Formula; Symmetry; System; Method; Remark; Result
In-doped SrZrO3 perovskite with 1 In on Zr sites and 1 interstitial hydrogen per 8 f.u.; -; lowest-energy configuration found, zero stress, space group P1, pseudocubic axes a ≤ b ≤ c, single-domain response at 0 K and constant strain; PBEsol; "not checked against measurements; the cell is polar, so this may be a frozen ferroelectric's response"; "permittivity between fields of ±1 MV/cm (along c) 39.9; polarization induced by 1 MV/cm (along c, in the stiffer sense) 3.44 μC/cm²; energy density stored at 1 MV/cm (along c, in the stiffer sense) 1.72 J/cm³; polarization induced by 1 MV/cm (along c, in the softer sense) 3.45 μC/cm²; energy density stored at 1 MV/cm (along c, in the softer sense) 1.72 J/cm³"
amorphous In-Zn oxide (In:Zn = 5:1); -; "O atom (bonded to 2 In and 1 Zn; to 3 In and 1 Zn without the defect; 3.69 Å from the defect) at interstitial H (charge -1; as a hydroxyl; nearest metals Zn at 2.4 Å, Zn at 2.4 Å, Zn at 2.5 Å, In at 2.5 Å and In at 3.1 Å)"; LAK on r²SCAN geometries; "such values missed their lab check; a learned potential made the glass; metals trap two of the electrons, and in HSE06 such forms are almost never as stable as charge +1; includes a lasting rearrangement of the glass"; quadrupole coupling C_Q of ¹⁷O -4.88 MHz
Q³ α-cristobalite SiO2(101) surface (4.9 SiOH nm⁻²); -; "band of the antisymmetric Hf-N stretch of N bonded to two C and Hf (mixed with the rock of CH3 bonded to N; symmetric N-C stretch of CH3 bonded to N; one mode per cell) at the reacting site after the step Mg-O-H* + Hf(NMe2)4 → Mg-O-Hf(NMe2)3* + HNMe2 (earlier: MgCp2 binds at O-H and loses Cp as CpH, then H2O replaces the grafted group's Cp with OH, releasing CpH), simulation cell of 1.6 nm²"; r²SCAN+rVV10; the product may have lower forms; "mean length of the stretching bonds 2.026 Å; Cartesian force constant between the bond's two atoms (along the bond) 19.6 eV/Å²; share of the named motion in the band 49 %"
wurtzite ZnO; P63mc; Cu_Zn-Sn_Zn pair, charge +2, spin 1/2, about C1 symmetry, nucleus: Zn with 4 O at 1.93 to 2.06 Å, 3.32 Å from the atom with the most spin; DD-PBE0 on HSE06 geometries; -; "quadrupole coupling eQVzz/h of ⁶⁷Zn 19.6 MHz; net spin on the atom (in its Voronoi cell) 0.002 electrons"
HF2⁻ attack on cluster-modeled low-k organosilicate (Si(OH)3-CH3) in water with Si-C bond rupture; -; associative attack at 1 molar etchant, with 2 more water molecules included explicitly; B3LYP-D4/C-PCM; this method missed its lab check; Gibbs energy rise at 25 °C (between the two points that set ωB97M-V's barrier) 178.4 kJ/mol
AlN(0001), with three F for every four top Al atoms; -; "surface F atom (bonded to Al, and to Ga of the adsorbate; 0.1 Å below the adsorbate-free surface's top heavy atom; one of 2 alike) beside reacted GaMe3 (split into C2H6Ga (on Al and F) and CH3 (on Al)), coverage 1.00 per nm²"; r²SCAN ΔSCF on r²SCAN+rVV10 geometries; "its lab check passed, but had no case like this; the slab has an unscreened polarization field; the slab's own field lowers the top's lines by roughly 0.55 eV against the substrate's; other products may be lower"; core-level F 1s binding energy (from the vacuum level of the adsorbate-free surface, calibrated to one measured line) 692.20 eV
ferroelectric orthorhombic HfO2; -; C_O-Sc_Hf pair, charge 0, spin 1/2, on the O site with 3 Hf at a mean 2.10 Å, about C1 symmetry, nucleus: O with 2 Hf at 2.00 to 2.05 Å and 1 Sc at 2.31 Å, 2.86 Å from the atom with the most spin; DD-PBE0 on HSE06 geometries; "this charge is never the stable one; the electron may be partly the host's own"; "isotropic ¹⁷O hyperfine coupling a -8.28 MHz; axial ¹⁷O hyperfine coupling b (A∥ = a + 2b) -3.86 MHz; quadrupole coupling eQVzz/h of ¹⁷O 1.05 MHz; net spin on the atom (in its Voronoi cell) 0.028 electrons"
Wulff shape of zinc blende (F-43m) GaN; -; with water at a chemical potential of -1.5 eV from a free molecule's energy at 0 K, built from the faces (110); r²SCAN+rVV10; not checked against measurements; area share of the (110) faces 100 %